At the r²SCAN level, Cu2IrPt (space group R-3m) shows a spectral reflectance R(λ) at 450 nm of 60 %, a spectral reflectance R(λ) at 550 nm of 65 %, a spectral reflectance R(λ) at 633 nm of 69 % and a spectral reflectance R(λ) at 650 nm of 70 %.